First-principles data

CsNi2F6 in Fd-3m; r²SCAN+U; average Bader charge of Cs 0.95 e; average Bader charge of Ni 1.63 e; average Bader charge of F -0.70 e
Na3UGe2Te6 in C2/m; r²SCAN+rVV10; average Bader charge of Na 0.85 e; average Bader charge of U 1.75 e; average Bader charge of Ge 0.54 e; average Bader charge of Te -0.89 e